- Ni3Cu4 (R3m): DFT-PBEsol volume 11 Å³/atom